Calculated properties

| crystal | system | functional | remark | result |
|---|---|---|---|---|
| symmetric tilt grain boundary in hcp Zr with tilt axis [1$\bar{1}$00] and grain boundary plane (11$\bar{2}$2) | - | LAK + Landauer transport | the same calculation in r2SCAN missed its lab check; a lower structure may exist | areal resistance 3.63 fΩ m²; average probability of electron reflection 64.3 %; specific Landauer conductance (per unit area) 0.1770 ×10¹⁵ S/m² |
| Os$_2$Al$_3$-type Ru$_2$Al$_3$(110) / F (8 atoms/nm²) / Os$_2$Al$_3$-type Ru$_2$Al$_3$(110) stack | bottom layer named first, in-plane close-packed directions parallel | LDA + Landauer transport | the same calculation in r2SCAN missed its lab check on sharp joins of pure metals; an idealized interface; its magnetic state is unsure; a lower structure may exist | areal resistance 4.05 fΩ m²; average probability of electron reflection 67.8 %; specific Landauer conductance (per unit area) 0.1675 ×10¹⁵ S/m² |
| C54 TiSi2(001) / 4 atomic planes of bcc W(110) / C54 TiSi2(001) junction | lowest layer first, 2D unit cells matched 4:11:4, largest strain 2.2%, 13° then 13° between close-packed rows of neighboring crystals, shortest axis a, longest axis c | PBEsol + Landauer transport | the same calculation in r2SCAN missed its lab check on sharp joins of pure metals; an idealized interface | areal resistance 2.86 fΩ m²; average probability of electron reflection 60.3 %; specific Landauer conductance (per unit area) 0.2111 ×10¹⁵ S/m² |
| the asymmetric 21.8° grain boundary (1 -5 3)/(1 -17 5) (Σ21) in CsCl-type RuAl | - | PBEsol + Landauer transport | the same calculation in r2SCAN missed its lab check on pure metals' clean boundaries; a lower structure may exist; a form of nearly equal energy has another resistance | areal resistance 1.32 fΩ m²; average electron reflection coefficient, incident from the (1 $\bar{5}$ 3) grain 64.4 %; average electron reflection coefficient, incident from the (1 $\bar{1}$7 5) grain 63.0 %; specific Landauer conductance (per unit area) 0.4825 ×10¹⁵ S/m² |
| symmetric [001] tilt boundary Σ5(310) in fcc Al | - | PBEsol + Landauer transport | the same calculation in r2SCAN missed its lab check | areal resistance 0.321 fΩ m²; average probability of electron reflection 32.7 %; specific Landauer conductance (per unit area) 1.020 ×10¹⁵ S/m² |
| Σ29 (520)[001] symmetric tilt grain boundary in bcc W | - | r2SCAN + Landauer transport | this method missed its lab check; may not be converged | areal resistance 1.47 fΩ m²; average probability of electron reflection 55.9 %; specific Landauer conductance (per unit area) 0.3813 ×10¹⁵ S/m² |
| Ir substituting for Al at the asymmetric 52.2° grain boundary (3 -4 0)/(2 -11 10) (Σ75) in CsCl-type IrAl | lowest arrangement found, 2.98 antisite atoms per nm² | r2SCAN + Landauer transport | this method missed its lab check on pure metals' clean boundaries; may not be converged | areal resistance 8.51 fΩ m²; average electron reflection coefficient, incident from the (3 $\bar{4}$ 0) grain 72.3 %; average electron reflection coefficient, incident from the (2 $\bar{1}$1 10) grain 72.6 %; specific Landauer conductance (per unit area) 0.08515 ×10¹⁵ S/m² |
| non-symmetric 52° GB on ($\bar{8}$ $\bar{3}$ 1)_1/(4 1 1)_2 in the θ phase of CuAl$_2$ | - | LAK + Landauer transport | the same calculation in r2SCAN missed its lab check on pure metals' clean boundaries | areal resistance 1.10 fΩ m²; average electron reflection coefficient, incident from the ($\bar{8}$ $\bar{3}$ 1) grain 50.0 %; average electron reflection coefficient, incident from the (4 1 1) grain 50.5 %; specific Landauer conductance (per unit area) 0.4566 ×10¹⁵ S/m² |
| fcc Ir(111) / D022 Al3Ti(112) junction | from bottom to top, interface supercell of 13:3 surface cells, strain no more than 2.3%, close-packed rows 21° off those of the crystal before | LAK + Landauer transport | the same calculation in r2SCAN missed its lab check on sharp joins of pure metals; an idealized interface | areal resistance 1.55 fΩ m²; mean electron reflection probability for incidence from the lower Ir 80.9 %; mean R for electrons entering the interface from the upper Al$_3$Ti 30.3 %; specific Landauer conductance (per unit area) 0.3577 ×10¹⁵ S/m² |
| the fcc Ir(001) / 3.4 O atoms per nm² / fcc Ir(001) junction | listed from the bottom up, close-packed rows parallel | r2SCAN + Landauer transport | this method missed its lab check on sharp joins of pure metals; an idealized interface | areal resistance 0.207 fΩ m²; average probability of electron reflection 29.4 %; specific Landauer conductance (per unit area) 1.425 ×10¹⁵ S/m² |
| fcc Cu [110]-tilt asymmetric GB ($\bar{2}$ 2 7)/($\bar{5}$ 5 3) (45.0°) | - | LAK + Landauer transport | the same calculation in r2SCAN missed its lab check; a lower structure may exist; may depend on the cell's size | areal resistance 0.176 fΩ m²; average probability of electron reflection 16.5 %; specific Landauer conductance (per unit area) 0.9410 ×10¹⁵ S/m² |
| asymmetric 55.9° tilt grain boundary about [110], (-1 1 11)/(-7 7 5) in bcc Mo | - | r2SCAN + Landauer transport | this method missed its lab check | areal resistance 0.998 fΩ m²; average electron reflection coefficient, incident from the ($\bar{1}$ 1 11) grain 55.7 %; average electron reflection coefficient, incident from the ($\bar{7}$ 7 5) grain 54.3 %; specific Landauer conductance (per unit area) 0.5515 ×10¹⁵ S/m² |